r²SCAN on r²SCAN+rVV10 geometries run on silicon substituted on the hafnium site at the 180° domain wall on (110) in ferroelectric Pca2_1 Hf0.5Zr0.5O2, with the tetragonal pattern reversed and the polar layers in register, cations ordered in planes that alternate along c, charge 0, defect at (0.5, 0.5, 0) of the non-polar parent's cell, one defect per 74 Å² of wall, wall moving with oxygen crossing the cation plane (remark: not checked against measurements; depends on the cell's width) finished: energy barrier for moving the defect-free domain wall over the same wall area = 0.262 eV
optB88-vdW//r²SCAN+rVV10 run on clean W(110) surface, reaction HfCpCl3 → C5H4Cl3Hf* + H* (by C-H scission; HfCpCl3 = trichloro(cyclopentadienyl)hafnium), surface cell area 1.13 nm² (remark: not checked against measurements) finished: reaction energy with the products still adsorbed, referenced to the separated reactants = -3.29 eV
ωB97X-D3(BJ) run on gaseous TiEtCl3, name: trichloro(ethyl)titanium finished: net atomic charge of titanium in the Hirshfeld scheme = 0.45 e, Hirshfeld charge of the ethyl ligand = -0.03 e, Hirshfeld charge q(Cl) per atom = -0.14 e
r²SCAN ΔSCF on r²SCAN+rVV10 geometries run on clean Rh(111) surface, Br atom (bonded to H, and to Rh of the surface) of intact adsorbed HBr, adsorption density 1.01 nm⁻² (remark: at best metastable, as a reacted form is lower) finished: binding energy Eb of the bromine 3d5/2 level with respect to the Fermi energy after calibration to one experimental line = 70.56 eV
DFT-r2SCAN run on wurtzite-structure AlN with 41.7% of its cation sites occupied by In, no applied stress, one SQS realization with cell contents Al28In20N48, uniformly poled (one domain) (remark: not checked against measurements) finished: stiffness coefficient C11 = 308 GPa, stiffness coefficient C12 = 124 GPa, stiffness coefficient C13 = 101 GPa, stiffness coefficient C33 = 318 GPa, stiffness coefficient C44 = 83 GPa
detailed balance with unit sticking on RPBE//rev-vdW-DF2 run on CH3NCH2 adsorbed on the TiSi2 (131) facet terminated by silicon and titanium (C54 structure, a axis shortest, c axis longest) (remark: the same calculation in rev-vdW-DF2 missed its lab check on binding energies) finished: log10 k_des(200 °C) in s⁻¹ = 5.9, log10 k_des(300 °C) in s⁻¹ = 8.0, log10 k_des(400 °C) in s⁻¹ = 9.5
DFT-r2SCAN run on 3C-SiC (F-43m) with Sb on 0.926% of the Si sites (4.5×10²⁰ cm⁻³), periodic array of neutral dopants, at the undoped r2SCAN lattice (remark: not checked against measurements) finished: change in the Fermi level's height above the CBM on including SOC (rigid bands of the undoped host filled with as many electrons) = -0.001 eV
r²SCAN with semicore states run on a-InGaZnO4 (cooling rate 270 K/ps), O atom (bonded to 1 In, 1 Ga and 2 Zn at 1.91 to 2.37 Å), undefected host, quenched structure no. 4 (remark: such values missed their lab check; a learned potential made the glass) finished: ¹⁷O QCC (C_Q) = 5.38 MHz
ωB97M-V/C-PCM//B3LYP-D4 run on aqueous-phase reaction of HF with Si(SiH3)3-SiH3 (Si cluster model) that breaks the Si-Si bond, explicit solvation by 3 further H2O, 1 mol dm⁻³ etchant, by an associative mechanism (remark: this method missed its lab check; the change with temperature is unreliable) finished: decadic logarithm of the Eyring–Polanyi rate per bond in s⁻¹ at 80 °C with etchant at 1 mol dm⁻³ = -12.0
DFT-r2SCAN run on monoclinic ZrO2 (P21/c), C on O's site next to F on O's site, charge -1, on the O site with 4 Zr at 2.15 to 2.27 Å and the O site with 3 Zr at 2.05 to 2.16 Å, atom: Zr with 5 O at 2.08 to 2.29 Å, 1 C at 2.12 Å and 1 F at 2.35 Å, 2.1 Å from the defect finished: ground-state partial charge on zirconium from Bader analysis = 2.49 e, Zr Bader charge variation ΔQ with respect to the perfect lattice = -0.17 e
DFT-r2SCAN run on Ru (P63/mmc, hexagonal), Zn solute–vacancy exchange jump into a neighboring Ru site, jump distance 2.64 Å, fractional displacement (0.33, 0.67, 0.5) (remark: not checked against measurements) finished: activation barrier for the jump = 0.90 eV
detailed balance with unit sticking on RPBE//rev-vdW-DF2 run on AlI3 on Al/Co-terminated CoAl(110) (remark: the same calculation in rev-vdW-DF2 missed its lab check on binding energies; an adsorbate has partly split) finished: log10 k_des(200 °C) in s⁻¹ = -3.9, log10 k_des(300 °C) in s⁻¹ = -0.3, log10 k_des(400 °C) in s⁻¹ = 2.3
CCSD(T)//PBE0-D3(BJ) run on gas-phase reaction CH3CH(CH3)NCHCH3 → CH3CHNCHCH3 + CH3 (remark: not checked against measurements) finished: ΔH_rxn at 298 K = 321.5 kJ mol⁻¹
r²SCAN+rVV10 with PBEsol's Born charges and ε∞ run on rutile TiO2 with 2 Ti replaced by Al and 1 oxygen vacancy in a supercell of 8 formula units, pseudomorphic (101) film on RuO2, lowest-energy arrangement identified, space group P1, parent rutile axes, single-domain constant-strain response at 0 K (remark: this method missed its lab check; r2SCAN+rVV10 missed a lab check of how strain shifts anatase's soft mode; undoped rutile TiO2 comes out much too soft) finished: out-of-plane induced polarization at 1 MV/cm (softer sense) = 5.21 μC/cm2, electrostatic energy density stored at 1 MV/cm in the dielectrically softer direction along the film normal = 2.59 J/cm³
optB88-vdW//r²SCAN+rVV10 run on amorphous Si2N2O with 1.7 NH2, 3.4 OH and 3.4 NH per nm², aniline adsorbed, 1.18 nm² cell (remark: not checked against measurements; one patch of a glass that a learned potential made; the slab has a lower form) finished: adsorption energy for molecular (undissociated) adsorption, negative if favorable = -0.92 eV
ωB97X-D3(BJ) run on the transition state of the gas-phase silylation CoCp2 + SiH4 → Co(SiH3)Cp + CpH, quartet path finished: bond-breaking Co···C distance = 2.24 Å, Co-C Mayer bond order (breaking bond) = 0.96, bond-breaking H···Si distance = 1.97 Å, H-Si Mayer bond order (breaking bond) = 0.32, forming Co–Si bond length = 2.45 Å, forming-bond Co-Si Mayer BO = 0.64
r²SCAN with HSE06 band edges run on InAl7N8 (Cm, monoclinic), sodium-on-aluminum substitution (Na_Al), ordered compound, not a random alloy, Wyckoff site 2a, 4 × N at d_avg = 1.91 Å, Δμi = 0 for every element i (relative to the pure element) (remark: not converged with the cell's size; not checked against measurements) finished: formation energy for EF in the middle of the band gap = 5.64 eV, defect charge state q (EF at midgap) = -2 e
rev-vdW-DF2 run on CH3C(CH2)CH2(ads) → CH3C(CH)CH2(ads) + H(ads) on ε-TaN(10-11) (N termination) finished: TS C···H distance (bond cleavage) = 1.57 Å, ν_imag of the transition state (magnitude, slab frozen) = 1123 cm^-1, q_ads(TS), net Bader charge = -0.98 e, change in forward activation energy on including zero-point energy = -0.13 eV
DFT-PBEsol run on Gd-doped polar orthorhombic ZrO2 (Pca2₁) with Gd on 6.25% of cation sites and charge-compensating vacancies on 1.56% of O sites, (111) thin film under +1% biaxial strain, one quasirandom Zr30Gd2O63 supercell (remark: not checked against measurements) finished: mean static relative permittivity at constant strain = 29.4, clamped out-of-plane dielectric constant of the film (static) = 28.3, mean electronic dielectric constant = 5.42, static dielectric constant for E ∥ a (long axis), clamped cell = 23.3, clamped static relative permittivity along b = 30.4, static dielectric constant along the polar c axis at fixed strain = 34.5
HSE06 on r²SCAN geometries run on amorphous mixed oxide of indium, gallium and zinc in the atomic proportions 3:1:2, O atom (bonded to 2 In and 1 Zn at 1.91 to 2.12 Å), undefected host, quenched structure no. 3 (remark: such values missed their lab check; a learned potential made the glass; the sign means little, as η is near 1) finished: ¹⁷O QCC (C_Q) = 3.26 MHz
DFT-HSE06 run on molybdenite (MoS2) (P63/mmc, hexagonal), indium-on-molybdenum substitution (In_Mo), Δμi = 0 for all elements, relative to the elemental phases (remark: a lower state may be missing; a hybrid suits this metal reservoir poorly; not checked against measurements) finished: formation energy for EF in the middle of the band gap = 5.17 eV, defect charge state q (EF at midgap) = -1 e, defect formation energy ΔHD,q (q = 0, EF = EV) = 5.47 eV, defect formation energy ΔHD,q (q = -1, EF = EV) = 5.89 eV
CCSD(T)//ωB97X-D3(BJ) run on gaseous La(NH2)2, name: diamidolanthanum (remark: not checked against measurements) finished: VIE = 5.01 eV, IE_ad = 4.89 eV, vertical EA = 0.78 eV, EA_ad = 0.81 eV, anion vertical electron detachment energy (VEDE) = 0.83 eV
RPBE run on surface Ti vacancy on Si/Ti-terminated TiSi(101) (FeB structure), without reconstruction, thermodynamically most stable termination (remark: the same calculation in r2SCAN missed its lab check on pure metals' adatoms; a lower path may exist) finished: Em∥, migration barrier in the [010] direction = 1.93 eV, sum of formation and migration energies for diffusion along [010], stoichiometric composition at 300 °C = 2.80 eV
optB86b-vdW run on 4-layer stack of BN in Ab Bc Cb Ac stacking, stacking order: bottom → top, anions: uppercase (remark: not checked against measurements) finished: out-of-plane distance between the interfacial atomic planes of layers 1 and 2 from the bottom = 3.259 Å, out-of-plane distance between the interfacial atomic planes of layers 2 and 3 from the bottom = 3.268 Å, out-of-plane distance between the interfacial atomic planes of layers 3 and 4 from the bottom = 3.259 Å